[HISS + transition-state theory with a kT/h prefactor] Si₂Ge≡Ge• centre near the SiO2/relaxed Si0.5Ge0.5(001) interface, 0.9 Å into the Si0.5Ge0.5 from interface 1, total charge 0, reaction: Ge-H + HF → Ge-F + H2 (remark: one path at one site in one model; not checked against measurements): log10(k_f/s⁻¹) with zero-point energy correction at 125 °C = -11.4, log10(k_f/s⁻¹) with zero-point energy correction at 400 °C = -1.3, log10(k_rev/s⁻¹) with zero-point energy correction at 125 °C = 0.1, log10(k_rev/s⁻¹) with zero-point energy correction at 400 °C = 5.6